PBEsol predicts that $\mathrm{Ni_{Mo}}$ in scheelite-type calcium molybdate in I4$_{1}$/a (sublattice concentration 1/4) (remark: doubtful: it relaxed to a cell whose proportions differ from the given one's by over 8%) has a total spin magnetic moment of the cell of 4 μB and a highest spin magnetic moment among all atomic sites of 1.431 μB.

mBEEF gives MgAgAs-type ErNiSb a near-Fermi-level density of states (DOS, window half-width ≈ 0.4 eV) of 1.412 states/eV per atom, a degree of spin polarisation around E$_{F}$ of -93.91 % and a highest spin magnetic moment among all atomic sites of 2.642 μB.

r²SCAN gives a neutral Li interstitial in Cd5ZnS5Se in Cm (36-atom cell) a largest displacement magnitude among host-lattice atoms of 0.134 Å.

HSE06 predicts that GaHf$_{6}$Sb$_{2}$ in P$\bar{6}$2m has a near-Fermi-level density of states (DOS, window half-width ≈ 0.2 eV) of 0.256 states/eV per atom.